Computed values

LaIrPdGa2 in P4/nmm by r²SCAN → absolute value of the nuclear quadrupole coupling constant of iridium 158 MHz, frequency of the uppermost Ir NQR line 79.1 MHz
YMn3Ni2 in Amm2, no. 38 by r²SCAN → theoretical band gap Eg 0.00 eV
CuNb13O33 in C2/m, no. 12, Mg on the Cu site (MgCu) by r2SCAN with HSE06 band edges (remark: further charges may be stable; By its imaginary polar vibration the perfect crystal would distort at 0 K, and these numbers are for the undistorted form) → donor level (+/0) above Ev 1.97 eV
silicon diselenide (SiSe2) in P21/c, no. 14, Mn on the Si site (MnSi), Wyckoff site 4e at 0.34, 0.15, 0.72, growth conditions giving the lowest defect formation energy by r2SCAN+rVV10 with HSE06 band edges → defect formation energy ΔHD,q (q = +1, EF = EV) 0.84 eV, defect formation energy ΔHD,q (q = 0, EF = EV) 1.14 eV
C14H12CdN8S2 in P-1, no. 2 by r2SCAN + SOC (remark: The holes are so heavy that they may hop rather than move in bands, which the calculation assumes) → σ/τ (undoped, best-conducting axis, 900 K) 2.5e-05 ×10¹⁸ per Ω m s, undoped conductivity-to-relaxation-time ratio in the second most conductive principal direction at 900 K 6e-06 ×10¹⁸ per Ω m s, undoped σ/τ along the least conducting axis at 900 K 8.3e-07 ×10¹⁸ per Ω m s
lithium niobate-type magnesium titanate, Ti-on-Mg antisite (TiMg), at the defect's most favorable μ limit by r2SCAN with HSE06 band edges (remark: further charges may be stable) → defect formation energy ΔHD,q (q = 0, EF = EV) 0.44 eV
Ba2CaB6O12 in R-3c, no. 167, calculated at 300 K by r²SCAN → frequency below which phonons contribute 90% of κL 108 cm⁻¹
Zr3TiFe8 in R3m by r2SCAN + SOC → mL(Ti) with spins along the c direction -0.023 μ_B, Ti orbital magnetic moment (spin quantization axis along a) -0.022 μ_B